Computed values

dissociation of adsorbed Si2H6 into SiH3SiH2* and H* on Si-terminated CoSi2(111) bearing 1.3 ⁱPr-amd per nm², 1.49 nm² cell, iPr-amd: N,N'-diisopropylacetamidinate; RPBE//rev-vdW-DF2 (remark: not checked against measurements); energy change of the surface reaction, each species adsorbed on its own: 0.12 eV
the gas-phase dissociation MnCp(CO)2(PF3) → MnCp(CO)2 + PF3; B2GP-PLYP-D3(BJ)//ωB97X-D3(BJ) (remark: not checked against measurements; the double hybrid and the other functionals disagree; a ground state's spin is unsure; spin-contaminated); BDE at 0 K: 3.35 eV
In2O3 with an amorphous structure, O atom (bonded to 4 In; to 3 In without the defect; 3.97 Å from the defect) at interstitial H (charge -1; as a hydroxyl; nearest metals In at 2.4 Å, In at 2.5 Å, In at 2.7 Å, In at 2.9 Å and In at 2.9 Å); HSE06 on r²SCAN geometries (remark: such values missed their lab check; a learned potential made the glass; it may ionize in a larger cell; metals trap two of the electrons, and in HSE06 such forms are almost never as stable as charge +1; includes a lasting rearrangement of the glass); C_Q(¹⁷O): 3.59 MHz
Al2SiO5/GaN(0001) stack, Ga dangling bond (backed by three N) with added OH (charge 0; 0.2 Å into the amorphous Al2SiO5 from the interface at the Ga face (0001) of GaN; nearest its centre are O at 0.6 Å, H at 1.0 Å and Ga at 1.4 Å) in a stack; PBEsol on HSE06 geometries (remark: atoms' shifts narrowly missed their lab check; one small model of the interface); initial-state Ga 2p binding energy shift due to the defect, for a single atom 4.5 Å from the defect centre: 0.14 eV
amorphous In-Zn oxide (In:Zn = 5:1), O atom (bonded to 4 In at 2.10 to 2.34 Å), defect-free, quenched sample 4; r²SCAN with semicore states (remark: such values missed their lab check; a learned potential made the glass); C_Q(¹⁷O): 2.45 MHz
CH3C(CH)NC(CH2)NC(CH2)CH2(ads) → CH3C(C)NC(CH2)NC(CH2)CH2(ads) + H(ads) on Al/Cu-terminated η2-CuAl(001) in the b < c < a axis setting; rev-vdW-DF2; r(C···H) of the scissile bond in the transition structure: 1.89 angstrom; rigid-slab imaginary frequency at the first-order saddle point, given as a positive number: 634 1/cm; net Bader charge on the adsorbate in the activated complex: -3.61 e; ΔZPE‡ (forward): -0.18 eV
zinc-blende indium monophosphide, P-on-In antisite defect, net spin 0 μB at charge +2 and 1 μB at charge +1; HSE06 (remark: such values missed their lab check); E(q = +2, Req of q = +1) − E(q = +2, Req of q = +2): 0.53 eV; mean number of phonons emitted (Huang–Rhys factor) on relaxing in charge state +2 from the charge +1 geometry: 25; effective phonon energy at charge +2, +2/+1 configuration coordinate: 21 meV; E(q = +1, Req of q = +2) − E(q = +1, Req of q = +1): 0.27 eV; mean number of phonons emitted (Huang–Rhys factor) on relaxing in charge state +1 from the charge +2 geometry: 19; effective phonon energy at charge +1, +2/+1 configuration coordinate: 13 meV
the gas-phase dissociative electron attachment e⁻ + Ge(NMe2)2 → Ge(NMe2)⁻ + NMe2; CCSD(T)//ωB97X-D3(BJ) (remark: not checked against measurements; a ground state's spin is unsure); minimum energy thermochemically required for the reaction at 0 K: 2.65 eV
the gas-phase protolysis SnCl2 + CH3CH(CH3)OH → Sn(CH3CH(CH3)O)Cl + HCl; PBE0-D3(BJ)//ωB97X-D3(BJ); enthalpy change of the reaction at 298 K: 52.6 kJ/mol
In4AsP3 (P-43m), Al at an interstitial site, an ordered alloy; DD-RSH-CAM (remark: a lower state may be missing; unreliable, as a larger cell changes the relaxation energy greatly; this method missed its lab check on levels); structural relaxation energy after a defect of charge +2 captures a hole: 0.15 eV
O vacancy with 2 N in place of 2 O beside it near the interface of amorphous SiO2 on β-Ga2O3(-201), 1.0 Å into the β-Ga2O3 from interface 1; HSE06 (remark: one site in one model); total spin moment in charge state -2: 0.00 Bohr magnetons
disilicon dinitride oxide (Cmc21), sinoite structure, axes c < b < a, in shear on (001) along [110], other stresses relaxed; HSE06 on r²SCAN geometries (remark: on a coarse k-mesh that may miss the band edges); energy gap Eg at the strain of maximum r2SCAN stress: 5.39 eV